First-principles data

At the GGA-PBE level, cotunnite HfO2 in Pnma (at 1.5 GPa) shows a harmonic average of the effective mass of holes over crystal directions of 1.049 m0.
At the r²SCAN level, rock-salt neodymium monoselenide shows a Debye temperature ΘD from the average sound velocity of 233.5 K.
At the GGA-PBEsol level, TiNbN2 in P4/mmm, #123 (+0.8% [001] uniaxial strain) shows an elastic strain energy of 1.036 meV/atom and a uniaxial normal stress (compression negative) of 4.755 GPa.
According to GGA-PBE, PtNiAl2 in Pmn21, #31 has a longest Pt bond length in the first coordination shell of 2.773 Å.
At the PBE+D3(BJ) level, HfMoNbS6 in P3m1, #156 shows a volume per atom of 19 Å3/atom.
At the LAK level, Ge2OF5 in C2/m, #12 (remark: doubtful) shows a harmonic average of the effective mass of holes over crystal directions of 2.181 m0.
At the GGA-PBEsol level, MgZnAl4O8 in F-43m, #216 (biaxially strained by +1.2% in the (001) plane) shows an elastic strain energy of 2.176 meV/atom and an average in-plane stress (σxx + σyy)/2 (tensile > 0) of 3.103 GPa.
At the GGA-PBEsol level, thiospinel magnesium thiochromite (remark: without LO-TO splitting) shows a top zone-centre optical mode of 381 cm^-1.